CdTe [P63/mmc] by MS2 (remark: doubtful) → density of states within about 0.2 eV of the Fermi level 0.183 states/eV per atom